{"compound": "baddeleyite-type hafnium(IV) oxide", "system": "C–Ba defect pair (C(O)–Ba(Hf)), in its lowest form at each charge", "method": "DFT (r2SCAN)", "remark": "not checked against measurements", "V_rel (q = +2, E_F = VBM) [Å³]": 17.4, "relaxation volume for q = +2, E_F at the CBM [Å³]": 19.1, "dE_f/dε_∥ ((001) biaxial strain, tension positive, charge state +2, E_F = E_VBM) [meV/%]": -238, "formation energy strain slope, uniaxial tension ∥ [100], q = +2, E_F − E_VBM = 0 [meV/%]": -26}
{"compound": "diamond cubic Si", "space_group": "Fd-3m", "system": "Bi on Si's site next to interstitial F, in its lowest form at each charge", "method": "DD-r2SCAN", "relaxation volume ΔV_rel of the 0 charge state [Å³]": 23.1, "formation energy sensitivity to equibiaxial tensile strain in the (001) plane for the defect with charge 0, ∂E_form/∂ε [meV/%]": -181, "strain derivative of the defect formation energy for uniaxial stress along [110] (tensile strain positive), charge state 0, minimum over defect orientations [meV/%]": -86, "rate of change of the formation energy with uniaxial-stress tensile strain along [110], q = 0, highest value over orientations [meV/%]": -84}